* the gas-phase reaction AlH2(MeCp) → AlH(MeCp) + H: a collision-limit estimate on ωB97M-V//PBE0-D3(BJ) with Lindemann falloff (remark: not checked against measurements) log10 of an upper bound on the rate constant in s⁻¹ (300 °C, in 100 Pa of N2) -14.4
* gas-phase reaction (CH3)2NNH2 → N(CH3)2 + NH2: a collision-limit estimate on ωB97M(2)//PBE0-D3(BJ) with Lindemann falloff (remark: not checked against measurements) log10 of an upper bound on the rate constant in s⁻¹ (300 °C, in 100 Pa of N2) -5.4
* the gas-phase reaction CH2CHCHCCH2 → CH2CHCCCH2 + H: a collision-limit estimate on r2SCAN-D4//PBE0-D3(BJ) with Lindemann falloff (remark: not checked against measurements) log10 of an upper bound on the rate constant in s⁻¹ (300 °C, in 100 Pa of N2) -13.3
* the gas-phase reaction SiCl3N(C(CH3)(NCH(CH3)2))(CH(CH3)2) → SiCl3N(C(CH3)(NCHCH3))(CH(CH3)2) + CH3: a collision-limit estimate on ωB97M(2)//PBE0-D3(BJ) with Lindemann falloff (remark: not checked against measurements) log10 of an upper bound on the rate constant in s⁻¹ (300 °C, in 100 Pa of N2) -10.4
* gas-phase reaction Al(N(CH3)2)2Cp → Al(N(CH3)2)2 + Cp: a collision-limit estimate on r2SCAN-D4//PBE0-D3(BJ) with Lindemann falloff (remark: not checked against measurements) log10 of an upper bound on the rate constant in s⁻¹ (300 °C, in 100 Pa of N2) -7.1
* gas-phase reaction TiCpCl3 → TiCl3 + Cp: a collision-limit estimate on ωB97M-V//PBE0-D3(BJ) with Lindemann falloff (remark: not checked against measurements; unsure, as CCSD(T) disagrees) log10 of an upper bound on the rate constant in s⁻¹ (300 °C, in 100 Pa of N2) -6.8
* gas-phase reaction MoO2Cl → MoOCl + O: a collision-limit estimate on ωB97M-V//PBE0-D3(BJ) with Lindemann falloff (remark: not checked against measurements) log10 of an upper bound on the rate constant in s⁻¹ (300 °C, in 100 Pa of N2) -39.5
* gas-phase reaction Al(C2H5)2Cl → Al(C2H5)2 + Cl: a collision-limit estimate on PBE0-D3(BJ) with Lindemann falloff (remark: not checked against measurements) log10 of an upper bound on the rate constant in s⁻¹ (300 °C, in 100 Pa of N2) -28.7
* gas-phase reaction Sc(MeCp)3 → Sc(cyclo[C(CH2)CHCHCHCH])(MeCp) + cyclo[C(CH3)CHCH2CHCH]: transition-state theory on CCSD(T)//PBE0-D3(BJ) with Lindemann falloff (remark: the same calculation in ωB97M-V missed its lab check on main-group rates; the saddle lies below the separated products; a bond opens before this saddle, over an unknown barrier) log10 of an upper bound on the rate constant in s⁻¹ (300 °C, in 100 Pa of N2) -4.1
* gas-phase reaction OCHCHCO → OCCHCO + H: a collision-limit estimate on PBE0-D3(BJ) with Lindemann falloff (remark: not checked against measurements) log10 of an upper bound on the rate constant in s⁻¹ (300 °C, in 100 Pa of N2) -15.8
* gas-phase reaction PtI2 → PtI + I: a collision-limit estimate on ωB97M-V//PBE0-D3(BJ) with Lindemann falloff (remark: not checked against measurements; spin-orbit coupling is treated only roughly; the program warned about an electronic state) log10 of an upper bound on the rate constant in s⁻¹ (300 °C, in 100 Pa of N2) -8.0
* the gas-phase reaction Al(Me-amd)Cl2 → Al(Me-amd)Cl + Cl, Me-amd: N,N'-dimethylacetamidinate: a collision-limit estimate on r2SCAN-D4//PBE0-D3(BJ) with Lindemann falloff (remark: not checked against measurements) log10 of an upper bound on the rate constant in s⁻¹ (300 °C, in 100 Pa of N2) -29.1
* gas-phase reaction Al(CH3CH(CH2)CH3)2(acac) → Al(CH3CH(CH2)CH3)2 + acac, acac: acetylacetonate: a collision-limit estimate on ωB97M(2)//PBE0-D3(BJ) with Lindemann falloff (remark: not checked against measurements) log10 of an upper bound on the rate constant in s⁻¹ (300 °C, in 100 Pa of N2) -30.7
* the gas-phase reaction POF3 → PF2O + F: a collision-limit estimate on CCSD(T)//PBE0-D3(BJ) with Lindemann falloff (remark: not checked against measurements) log10 of an upper bound on the rate constant in s⁻¹ (300 °C, in 100 Pa of N2) -37.3
* gas-phase reaction NbF3 → NbF2 + F: a collision-limit estimate on CCSD(T)//PBE0-D3(BJ) with Lindemann falloff (remark: not checked against measurements; a ground state's spin is unsure) log10 of an upper bound on the rate constant in s⁻¹ (300 °C, in 100 Pa of N2) -35.4
* gas-phase reaction Al(CH3)2F → Al(CH3)2 + F: a collision-limit estimate on CCSD(T)//PBE0-D3(BJ) with Lindemann falloff (remark: not checked against measurements) log10 of an upper bound on the rate constant in s⁻¹ (300 °C, in 100 Pa of N2) -44.5
* the gas-phase reaction Al(CH3CH(CH2)CH3)2Cp → Al(CH3CH(CH2)CH3)(CH3CHCH2)Cp + CH3: a collision-limit estimate on ωB97M-V//PBE0-D3(BJ) with Lindemann falloff (remark: not checked against measurements) log10 of an upper bound on the rate constant in s⁻¹ (300 °C, in 100 Pa of N2) -11.7
* gas-phase reaction NH2CH2CH2NH2 → CH2CH2NH2 + NH2: a collision-limit estimate on ωB97M-V//PBE0-D3(BJ) with Lindemann falloff (remark: not checked against measurements) log10 of an upper bound on the rate constant in s⁻¹ (300 °C, in 100 Pa of N2) -14.0
* gas-phase reaction Al(CH3CH(CH2)CH3)2Cp → Al(CH3CH(CH2)CH3)2 + Cp: a collision-limit estimate on PBE0-D3(BJ) with Lindemann falloff (remark: not checked against measurements) log10 of an upper bound on the rate constant in s⁻¹ (300 °C, in 100 Pa of N2) -9.7
* gas-phase reaction cyclo[C(CH(CH3)2)CH2CH2CH(CH3)CH2CH] → cyclo[C(CH(CH3)2)CH2CH2CH(CH3)CHCH] + H: a collision-limit estimate on CCSD(T)//PBE0-D3(BJ) with Lindemann falloff (remark: not checked against measurements) log10 of an upper bound on the rate constant in s⁻¹ (300 °C, in 100 Pa of N2) -15.0
* gas-phase reaction AlHCl2 → AlCl2 + H: a collision-limit estimate on PBE0-D3(BJ) with Lindemann falloff (remark: not checked against measurements) log10 of an upper bound on the rate constant in s⁻¹ (300 °C, in 100 Pa of N2) -17.4
* gas-phase reaction Al(C2H5)I2 → AlI2 + C2H5: a collision-limit estimate on ωB97M-V//PBE0-D3(BJ) with Lindemann falloff (remark: not checked against measurements) log10 of an upper bound on the rate constant in s⁻¹ (300 °C, in 100 Pa of N2) -9.6
* the gas-phase reaction Co(tmeda)Cl2 → CoCl2 + tmeda, tmeda: tetramethylethylenediamine: a collision-limit estimate on ωB97M(2)//PBE0-D3(BJ) with Lindemann falloff (remark: not checked against measurements) log10 of an upper bound on the rate constant in s⁻¹ (300 °C, in 100 Pa of N2) -1.9
* gas-phase reaction Al(N(CH3)2)2(EtCp) → Al(cyclo[C(CHCH3)CHCHCHCH])(N(CH3)2) + HN(CH3)2: transition-state theory on ωB97M(2)//PBE0-D3(BJ) with Lindemann falloff (remark: the same calculation in ωB97M-V missed its lab check on main-group rates; the saddle lies below the separated products) log10 of an upper bound on the rate constant in s⁻¹ (300 °C, in 100 Pa of N2) -1.7
* the gas-phase reaction AlH2(EtCp) → AlH2(cyclo[C(CH2)CHCHCHCH]) + CH3: a collision-limit estimate on ωB97M-V//PBE0-D3(BJ) with Lindemann falloff (remark: not checked against measurements) log10 of an upper bound on the rate constant in s⁻¹ (300 °C, in 100 Pa of N2) -11.0
* gas-phase reaction Al(C2H5)2(CH3O) → Al(C2H5)(CH3O)(CH2) + CH3: a collision-limit estimate on ωB97M-V//PBE0-D3(BJ) with Lindemann falloff (remark: not checked against measurements) log10 of an upper bound on the rate constant in s⁻¹ (300 °C, in 100 Pa of N2) -12.6
* gas-phase reaction CH3C(CH2)NC(CH3)NC(CH3)CH3 → CH3C(CH2)NCCH3 + CH3C(CH3)N: a collision-limit estimate on r2SCAN-D4//PBE0-D3(BJ) with Lindemann falloff (remark: not checked against measurements) log10 of an upper bound on the rate constant in s⁻¹ (300 °C, in 100 Pa of N2) -7.9
* gas-phase reaction SiH(CH3)3 → Si(CH3)3 + H: a collision-limit estimate on CCSD(T)//PBE0-D3(BJ) with Lindemann falloff (remark: not checked against measurements) log10 of an upper bound on the rate constant in s⁻¹ (300 °C, in 100 Pa of N2) -19.1
* the gas-phase reaction Al(CH3CH(CH2)CH3)2(MeCp) → Al(CH3CH(CH2)CH3)(MeCp) + CH3CH(CH2)CH3: a collision-limit estimate on PBE0-D3(BJ) with Lindemann falloff (remark: not checked against measurements) log10 of an upper bound on the rate constant in s⁻¹ (300 °C, in 100 Pa of N2) -5.9
* gas-phase reaction Ni(CH2CHCH2)2 → Ni + CH2CHCH2CH2CHCH2: transition-state theory on PBE0-D3(BJ) with Lindemann falloff (remark: the same calculation in ωB97M-V missed its lab check on main-group rates; the saddle lies below the separated products; a ground state's spin is unsure; the products need a change of spin) log10 of an upper bound on the rate constant in s⁻¹ (300 °C, in 100 Pa of N2) -6.0
* gas-phase reaction Al(acac)Cl2 → AlCl2 + acac, acac: acetylacetonate: a collision-limit estimate on ωB97M(2)//PBE0-D3(BJ) with Lindemann falloff (remark: not checked against measurements) log10 of an upper bound on the rate constant in s⁻¹ (300 °C, in 100 Pa of N2) -32.3
* gas-phase reaction MoOCl4 → MoOCl3 + Cl: a collision-limit estimate on ωB97M(2)//PBE0-D3(BJ) with Lindemann falloff (remark: not checked against measurements) log10 of an upper bound on the rate constant in s⁻¹ (300 °C, in 100 Pa of N2) -2.4